{"compound": "ZnNiBa4", "space_group": "P4/mmm", "method": "DFT-r2SCAN", "remark": "doubtful: two programs disagree under PBEsol", "mean Ni-site bond distance (CN = 8) [angstrom]": 3.322}